DFT results

Q: What does r²SCAN+rVV10//rev-vdW-DF2 give for the splitting of surface-bound HCHO into surface-bound CH$_2$ and O on the iridium (111) surface already carrying 1.9 cyclopentadienyl ligands per square nanometer (1.61 nm² cell) (remark: not checked against measurements; an adsorbed state may be short-lived; the layer has a lower arrangement that the search missed)?
A: The reaction energy at infinite separation of the adsorbed species is -0.19 eV.

Task: estimate the optB88-vdW//rev-vdW-DF2 result for the elementary step NH$_3$(ads) + I(ads) → NH$_2$(ads) + HI(ads) on the Si-terminated (110) surface of Mo$_5$Si$_3$ (remark: not checked against measurements).
Answer: reaction energy at infinite separation of the adsorbed species 1.16 eV

Task: estimate the r²SCAN+rVV10//rev-vdW-DF2 result for the dissociation of adsorbed CH$_3$CH$_2$CH$_3$ into adsorbed CH$_3$CH$_2$CH$_2$ and H on the Co/Si-terminated CoSi$_2$(110) surface (remark: not checked against measurements).
Answer: reaction energy at infinite separation of the adsorbed species -0.08 eV

Q: What does RPBE//rev-vdW-DF2 give for loss of one Cl atom from adsorbed CH$_3$Cl to the surface, forming CH$_3$* and Cl*, on Al-terminated NiAl(100) (remark: not checked against measurements)?
A: The reaction energy at infinite separation of the adsorbed species is -2.55 eV.

Task: estimate the rev-vdW-DF2 on r²SCAN+rVV10 geometries result for the reaction Hf-O + H2O → Hf-OH + H-O of one molecule with one Hf-O bond in glassy La$_2$Hf$_2$O$_7$ (at one 2.27 Å bond picked as typical, with the attacked Hf bonded to 6 O, and the leaving O to 2 Hf and 2 La at angles of 90°, 97° and 171° to the bond) (remark: the same calculation in r2SCAN+rVV10 missed its lab check on reaction energies; a learned potential made the glass; other bonds change too; the search is unsure in glasses with a metal; the molecule falls apart with no barrier; the energy may include a settling of the glass).
Answer: product-state energy with the free molecule plus empty glass as the zero of energy (negative = more stable) -0.28 eV

Q: What does r²SCAN+rVV10//rev-vdW-DF2 give for the elementary step Rh(CH$_2$CHCH)(CO)$_2$* + * → Rh(CO)$_2$* + CH$_2$CHCH* on Rh(100) (remark: this method puts whole depositions too far uphill)?
A: The reaction energy at infinite separation of the adsorbed species is -0.33 eV.

Task: estimate the RPBE//r²SCAN+rVV10 result for the etch step (*O)2Si(OH)2 + H2O(g) → (*O)Si(OH)3 + *OH (H2O breaking the Si-O back bond; once the site has reacted with 1 H2O) on amorphous Si2N2O with 1.7 NH2, 3.4 OH and 3.4 NH per nm² (at the Si that starts bonded to O at 1.60, O at 1.63, O at 1.63 and O at 1.63 Å, whose 1.60 Å bond breaks, 1.18 nm² cell) (remark: not checked against measurements; its edge-sharing tetrahedra may be unusually reactive; one patch of a glass that a learned potential made; one site of one small amorphous model; the surface is metastable, as it has a lower form).
Answer: product energy relative to the separated reactants -0.82 eV

Q: What does optB88-vdW//rev-vdW-DF2 give for the reaction Cu(hfac)(vtms)* + H* → Cu(vtms)* + Hhfac* on Al/Cu-terminated θ-CuAl2(101) (Hhfac: hexafluoroacetylacetone (enol), hfac: hexafluoroacetylacetonate, vtms: vinyltrimethylsilane, SiC5H12) (remark: this method puts whole depositions too far uphill)?
A: The reaction energy at infinite separation of the adsorbed species is -0.09 eV.

Q: What does r²SCAN+rVV10//rev-vdW-DF2 give for the surface reaction cyclo[CHCHCHCHCHCHCHCH]* -> cyclo[CCHCHCHCHCHCHCH]* + H* on the (001) face of η2-CuAl, Al/Cu-terminated, in the b < c < a setting (remark: not checked against measurements)?
A: The reaction energy at infinite separation of the adsorbed species is 0.94 eV.

Q: What does rev-vdW-DF2 give for the reaction Ru(Me-amd)2(CO)2* + H* → Ru(Me-amd)(CO)2* + HMe-amd* on Ru/Si-terminated CsCl-type RuSi(110) (HMe-amd: N,N'-dimethylacetamidine, Me-amd: N,N'-dimethylacetamidinate) (remark: this method puts whole depositions too far uphill)?
A: The reaction energy at infinite separation of the adsorbed species is -2.32 eV.

Q: What does PBE0-D3(BJ) on r²SCAN+rVV10 geometries give for the reaction P-O + CH3OH → P-OCH3 + H-O of one molecule with one P-O bond in amorphous Si$_{28}$B$_6$P$_4$O$_{75}$ (BPSG, 3 B : 2 P : 14 Si) (at one 1.58 Å bond picked for a low transition state, with the attacked P bonded to 4 O, and the leaving O to 1 P and 1 Si at an angle of 137° to the bond) (remark: the same calculation in r2SCAN+rVV10 missed its lab check on reaction energies; the glass is a bond-switching model)?
A: The product-state energy with the free molecule plus empty glass as the zero of energy (negative = more stable) is -0.62 eV.

Task: estimate the r²SCAN+rVV10 result for the etch step Cl(g) → Cl (on the site's own Si), with the surface's Si-Si and Si-Si (the named bond) parted, and Si-Cl formed (the first reaction of Cl• near the Si-Si back bond of (*Si)2SiCl2; once the site has reacted with 1 Cl2) on Si(111) with a full layer of Cl, one on each top Si atom (1.15 nm² cell) (remark: not checked against measurements; an adsorbed atom starts beneath the surface; includes the strain of a crowded layer; its electronic state is in doubt; without the halogen atom's spin-orbit coupling).
Answer: reaction energy relative to the separated reactants -2.64 eV

Task: estimate the r²SCAN+rVV10//rev-vdW-DF2 result for the reaction SiN(CH3)2* + H* → HN(CH3)2* + Si* on Sc/Si-terminated ScSi(010) (axes c < a < b) (remark: not checked against measurements).
Answer: reaction energy at infinite separation of the adsorbed species -0.16 eV

Q: What does r²SCAN+rVV10 give for the reaction Ga(CH3)2* + H* → GaCH3* + CH4(g) (elimination from an adsorbed fragment; the group's CH3 leaves with the other site's H) at two bonded surface atoms (Ge-Ga(CH3)2 and Ge-H) on otherwise H-saturated Ge(110) (1.36 nm² cell) (remark: not checked against measurements)?
A: The reaction energy to the separated products is 0.62 eV, the ΔE$_{rxn}$ (adsorbed products, before desorption) is 0.47 eV and the energy required to desorb the gaseous product is 0.15 eV.

Task: estimate the RPBE//rev-vdW-DF2 result for AlH(CH$_3$)* → AlH* + CH$_3$* on Al-terminated Ni$_2$Al$_3$(10-11) (remark: this method puts whole depositions too far uphill).
Answer: reaction energy at infinite separation of the adsorbed species -0.02 eV

Task: estimate the r²SCAN on r²SCAN+rVV10 geometries result for the reaction Si-Si + H2 → Si-H + H-Si of one molecule with one Si-Si bond in SiN:H (Si-rich, amorphous, H content 13 at.%, model Si$_{52}$N$_{56}$H$_{16}$) (at one 2.37 Å bond picked as typical, with the attacked Si bonded to 1 H, 2 N and 1 Si, and the leaving Si to 2 N and 2 Si at angles of 105°, 115° and 124° to the bond) (remark: the same calculation in r2SCAN+rVV10 missed its lab check on reaction energies; the glass is a bond-switching model).
Answer: product-state energy with the free molecule plus empty glass as the zero of energy (negative = more stable) -0.20 eV

Q: What does optB88-vdW//rev-vdW-DF2 give for bond scission in Mo(HI)(NH)I* to give Mo(NH)I* and HI* on a β-Mo$_2$N(001) slab terminated by Mo and N atoms (remark: this method puts whole depositions too far uphill; the program warned about an electronic state)?
A: The reaction energy at infinite separation of the adsorbed species is -0.31 eV.

Q: What does r²SCAN+rVV10 give for the reaction C(CH3)3* → H* + CH2C(CH3)2(g) (β-hydride elimination; the group's β H atom goes to a surface P atom that is bonded to its site) at the two atoms of one dimer (In-C(CH3)3 and bare P) on mixed-dimer (2×4) reconstruction of otherwise bare InP(001) (2.77 nm² cell) (remark: not checked against measurements)?
A: The reaction energy to the separated products is 0.58 eV, the ΔE$_{rxn}$ (adsorbed products, before desorption) is -0.15 eV and the energy required to desorb the gaseous product is 0.73 eV.

Task: estimate the r²SCAN+rVV10//rev-vdW-DF2 result for the reaction cyclo[C(CH$_3$)(SiH)CHCHCHCH]* → cyclo[C(CH$_3$)(Si)CHCHCHCH]* + H* on Si-terminated HfSi(210) (axes b < c < a) (remark: not checked against measurements).
Answer: reaction energy at infinite separation of the adsorbed species 0.31 eV

Q: What does r²SCAN+rVV10 give for the etch step (*Sb)2GaF → the surface without it + GaF(g) (GaF leaving; once the site has reacted with 1 HF) on bare GaSb(110) (1.58 nm² cell) (remark: not checked against measurements; it's only for a move to another site)?
A: The surface reaction energy before product desorption is 0.63 eV.

Task: estimate the rev-vdW-DF2 result for the reaction Al(CH3)3Cl* + ZrCpCl2* → Zr(CH3)CpCl2* + Al(CH3)2Cl* on Al-terminated D023-ZrAl3(110) (remark: this method puts whole depositions too far uphill).
Answer: reaction energy at infinite separation of the adsorbed species -0.21 eV

Q: What does RPBE//rev-vdW-DF2 give for the reaction Hf(N(CH3)2)2(NH2)(Cp)* → Hf(N(CH3)2)2Cp(NH)* + H* on Hf/N-terminated HfN(100) (remark: this method puts whole depositions too far uphill)?
A: The reaction energy at infinite separation of the adsorbed species is -0.71 eV.

Q: What does rev-vdW-DF2//r²SCAN+rVV10 give for the etch step (*NH)2(*O)SiF + HF(g) + NH3(g) → (*NH)2SiF2 + *OH + NH3(g) (HF breaking the Si-O back bond, with NH3 as the proton's relay; NH in place of two of the site's O neighbours) on α-cristobalite SiO$_2$(101) slab terminated by 4.9 single Si–OH groups per nm² of surface (1.63 nm² cell) (remark: not checked against measurements)?
A: The E$_{rxn}$ (non-interacting products minus non-interacting reactants) is 0.09 eV and the ΔE on going from isolated reactants to isolated products at the preferred site among those tested is -0.17 eV.

Q: What does RPBE//rev-vdW-DF2 give for the elementary step MoOBr* → MoBr* + O* on Si-terminated MoSi$_2$(10-11) (hexagonal phase) (remark: this method puts whole depositions too far uphill)?
A: The reaction energy at infinite separation of the adsorbed species is -0.38 eV.